Computed values

DFT-PBEsol run on tetragonal trinickel phosphide, DFT-r2SCAN optimised crystal structure finished: areal ballistic conductance for transport normal to the (001) plane = 0.596 ×10¹⁵ S/m², areal ballistic conductance for transport normal to the (100) plane = 0.337 ×10¹⁵ S/m², areal ballistic conductance for transport normal to the (110) plane = 0.333 ×10¹⁵ S/m², areal ballistic conductance for transport normal to the (101) plane = 0.566 ×10¹⁵ S/m², areal ballistic conductance for transport normal to the (111) plane = 0.537 ×10¹⁵ S/m²
DFT-PBEsol run on Y3Cu4Ge4 (space group Immm), r2SCAN structure, axes a < b < c finished: areal ballistic conductance for transport normal to the (111) plane = 0.284 ×10¹⁵ S/m²
LAK run on CrB-type HfAl (space group Cmcm, orthorhombic), r2SCAN-optimized geometry with lattice parameters a < c < b finished: areal ballistic conductance for transport normal to the (111) plane = 0.733 ×10¹⁵ S/m²
LAK run on B20 rhenium monosilicide, DFT-r2SCAN optimised crystal structure finished: areal ballistic conductance for transport normal to the (001) plane = 0.582 ×10¹⁵ S/m², areal ballistic conductance for transport normal to the (110) plane = 0.560 ×10¹⁵ S/m², areal ballistic conductance for transport normal to the (111) plane = 0.577 ×10¹⁵ S/m²
DFT-r2SCAN run on AgSbTe2 (space group R-3m), r2SCAN structure (remark: without dispersion, so weakly bound layers or chains may lie too far apart; the lattice has imaginary phonons at 295 K in one or more functionals) finished: areal ballistic conductance for transport normal to the (0001) plane = 0.162 ×10¹⁵ S/m², areal ballistic conductance for transport normal to the (10-10) plane = 0.162 ×10¹⁵ S/m², areal ballistic conductance for transport normal to the (11-20) plane = 0.160 ×10¹⁵ S/m², areal ballistic conductance for transport normal to the (10-11) plane = 0.159 ×10¹⁵ S/m²
DFT-PBEsol run on orthorhombic SrIn intermetallic (space group Fdd2, orthorhombic), geometry optimized at the r²SCAN level, axis convention c < a < b finished: areal ballistic conductance for transport normal to the (001) plane = 0.0718 ×10¹⁵ S/m², areal ballistic conductance for transport normal to the (100) plane = 0.117 ×10¹⁵ S/m², areal ballistic conductance for transport normal to the (010) plane = 0.0875 ×10¹⁵ S/m², areal ballistic conductance for transport normal to the (110) plane = 0.114 ×10¹⁵ S/m², areal ballistic conductance for transport normal to the (101) plane = 0.0994 ×10¹⁵ S/m², areal ballistic conductance for transport normal to the (011) plane = 0.0764 ×10¹⁵ S/m²
DFT-HSE06 run on Zr5Pd9P7 (space group Amm2), r2SCAN structure, axes a < c < b finished: areal ballistic conductance for transport normal to the (111) plane = 0.161 ×10¹⁵ S/m²
DFT-PBEsol run on NiAs-type nickel antimonide, DFT-r2SCAN optimised crystal structure finished: areal ballistic conductance for transport normal to the (0001) plane = 0.807 ×10¹⁵ S/m², areal ballistic conductance for transport normal to the (10-10) plane = 0.793 ×10¹⁵ S/m², areal ballistic conductance for transport normal to the (11-20) plane = 0.800 ×10¹⁵ S/m², areal ballistic conductance for transport normal to the (10-11) plane = 0.771 ×10¹⁵ S/m²